Within r2SCAN meta-GGA, Ni2RhPt (space group P4/mmm) is found to have a R(450 nm) of 68 %, a R(550 nm) of 72 %, a R(633 nm) of 72 % and a R(650 nm) of 73 %. AgAu6Ba2Cu (space group C2/m, #12) was studied in r2SCAN meta-GGA, where its R(450 nm) equals 45 %, its R(550 nm) equals 53 %, its R(633 nm) equals 56 % and its R(650 nm) equals 55 %. B4TaTi2 (space group Immm, #71) was studied in r2SCAN meta-GGA, where its R(450 nm) equals 48 %, its R(550 nm) equals 50 %, its R(633 nm) equals 53 % and its R(650 nm) equals 54 %. ordered Mg0.8Zn0.2Pd3 (space group P4/mmm, #123) was studied in r2SCAN meta-GGA, where its R(450 nm) equals 61 %, its R(550 nm) equals 59 %, its R(633 nm) equals 58 % and its R(650 nm) equals 59 %. Within r2SCAN meta-GGA, HfNi5P (space group P4/mmm, #123) is found to have a R(450 nm) of 53 %, a R(550 nm) of 58 %, a R(633 nm) of 56 % and a R(650 nm) of 56 %. Within r2SCAN meta-GGA, Am2CrGa6 (space group Fm-3m, #225) is found to have a R(450 nm) of 49 %, a R(550 nm) of 56 %, a R(633 nm) of 56 % and a R(650 nm) of 56 %. Au2Mg3 (space group P-3m1, #164) was studied in r2SCAN meta-GGA, where its R(450 nm) equals 66 %, its R(550 nm) equals 70 %, its R(633 nm) equals 61 % and its R(650 nm) equals 60 %. Within r2SCAN meta-GGA, FeMo2Pt (space group P4/mmm, #123) is found to have a R(450 nm) of 64 %, a R(550 nm) of 62 %, a R(633 nm) of 65 % and a R(650 nm) of 65 %. Within r2SCAN meta-GGA, MgRuY2 (space group P4/mmm, #123) is found to have a R(450 nm) of 52 %, a R(550 nm) of 57 %, a R(633 nm) of 53 % and a R(650 nm) of 52 %. ScAuZn (space group Immm) was studied in r2SCAN meta-GGA, where its R(450 nm) equals 48 %, its R(550 nm) equals 48 %, its R(633 nm) equals 55 % and its R(650 nm) equals 56 %. In2Rh4ScZn (space group P4/mmm, #123) was studied in r2SCAN meta-GGA, where its R(450 nm) equals 49 %, its R(550 nm) equals 52 %, its R(633 nm) equals 54 % and its R(650 nm) equals 53 %. Within r2SCAN meta-GGA, HfTi2Al5 (space group I4/mmm) is found to have a R(450 nm) of 52 %, a R(550 nm) of 55 %, a R(633 nm) of 59 % and a R(650 nm) of 59 %. BaGe2Mg6 (space group P4/mmm, #123) was studied in r2SCAN meta-GGA, where its R(450 nm) equals 68 %, its R(550 nm) equals 64 %, its R(633 nm) equals 67 % and its R(650 nm) equals 66 %. MgRh6Si4 (space group P-6m2, #187) was studied in r2SCAN meta-GGA, where its R(450 nm) equals 49 %, its R(550 nm) equals 48 %, its R(633 nm) equals 52 % and its R(650 nm) equals 52 %. Within r2SCAN meta-GGA, Au3Ga (space group Cmcm, #63) is found to have a R(450 nm) of 71 %, a R(550 nm) of 73 %, a R(633 nm) of 74 % and a R(650 nm) of 74 %. Pd6Au5Al (space group Immm) was studied in r2SCAN meta-GGA, where its R(450 nm) equals 54 %, its R(550 nm) equals 59 %, its R(633 nm) equals 63 % and its R(650 nm) equals 63 %. Within r2SCAN meta-GGA, GaIrRuSi (space group F-43m, #216) is found to have a R(450 nm) of 43 %, a R(550 nm) of 43 %, a R(633 nm) of 45 % and a R(650 nm) of 46 %. Within r2SCAN meta-GGA, GeIr3Y2 (space group R-3m, #166) is found to have a R(450 nm) of 53 %, a R(550 nm) of 59 %, a R(633 nm) of 57 % and a R(650 nm) of 57 %. Al6Cu6Mg (space group Immm, #71) was studied in r2SCAN meta-GGA, where its R(450 nm) equals 69 %, its R(550 nm) equals 64 %, its R(633 nm) equals 63 % and its R(650 nm) equals 64 %. Within r2SCAN meta-GGA, AuCaPtSr (space group F-43m, #216) is found to have a R(450 nm) of 51 %, a R(550 nm) of 57 %, a R(633 nm) of 54 % and a R(650 nm) of 53 %. Hf4PZn (space group I422, #97) was studied in r2SCAN meta-GGA, where its R(450 nm) equals 45 %, its R(550 nm) equals 43 %, its R(633 nm) equals 46 % and its R(650 nm) equals 48 %. Within r2SCAN meta-GGA, NiRu2Y4 (space group R-3m, #166) is found to have a R(450 nm) of 46 %, a R(550 nm) of 51 %, a R(633 nm) of 55 % and a R(650 nm) of 56 %. L12 Al3Yb was studied in r2SCAN meta-GGA, where its R(450 nm) equals 66 %, its R(550 nm) equals 62 %, its R(633 nm) equals 58 % and its R(650 nm) equals 57 %. Within r2SCAN meta-GGA, ordered AgIn0.5Ga0.5 (space group R-3m, #166) is found to have a R(450 nm) of 82 %, a R(550 nm) of 81 %, a R(633 nm) of 81 % and a R(650 nm) of 80 %.